Computed values

r2SCAN predicts that the (321) surface plane of Ce3Te4 (I-43d, #220) has a surface energy γ of 0.52 J m-2.

r2SCAN gives the (100) surface of Mg11Cd4ZnTe16 (I-42m) a surface energy γ of 0.80 J m-2.

r2SCAN predicts that the (012) surface plane of ZnBa2O3 (Pnma, #62) has a surface energy γ of 0.64 J m-2.

r²SCAN+rVV10 gives the (100) surface plane of half-Heusler BiPdSc (F-43m, #216) (remark: may be polar) a surface energy γ of 1.40 J m-2.

r2SCAN predicts that the (101) surface plane of Sn2Cu4Sr (I4/mcm, #140) has a surface energy γ of 0.97 J m-2.

r2SCAN predicts that the (11-23) surface of La2IrCu3 (R-3m) has a surface energy γ of 0.88 J m-2.

r2SCAN gives the (10-1) surface plane of Hf6GaN3 (P2_1/m, #11) a surface energy γ of 1.96 J m-2.

r2SCAN predicts that the (111) surface plane of Sc2N (Fd-3m, #227) has a surface energy γ of 1.82 J m-2.

r2SCAN gives the (103) surface plane of Al5FeMn4 (P4/mmm, #123) a surface energy γ of 1.72 J m-2.

r²SCAN+rVV10 gives the (0001) surface plane of InKSb (P6_3/mmc, #194) a surface energy γ of 0.10 J m-2.

r2SCAN gives the (10-11) surface of SrGa2Sb2 (R-3m) a surface energy γ of 0.63 J m-2.

PBEsol predicts that the (11-20) surface of ZrTc2 (P63/mmc) has a surface energy γ of 2.77 J m-2.

r2SCAN gives the (211) surface plane of chalcopyrite-type ZnGeP2 a surface energy γ of 0.97 J m-2.

r2SCAN predicts that the (20-21) surface of MnPdGe (P-62m) has a surface energy γ of 1.12 J m-2.

r2SCAN predicts that the (11-20) surface of HgZnS2 (R3m) has a surface energy γ of 0.29 J m-2.

r2SCAN gives the (11-1) surface plane of Pt7Rh16Y (Cm, #8) a surface energy γ of 2.19 J m-2.